formula  symmetry  method  result
SnS  Ama2, orthorhombic  HSE06 with spin-orbit coupling  difference between the direct and fundamental band gaps (HSE06+SOC) 0.38 eV; HSE06 band gap reduction due to spin-orbit coupling 0.02 eV
RbAg3Nb4O12  Cm, monoclinic  at 0 K, r2SCAN  maximum rij^S 8.34 pm/V; largest clamped electro-optic figure of merit n³r/ε with ε along the field 3.33 pm/V; maximum clamped electro-optic figure of merit n³r 81.0 pm/V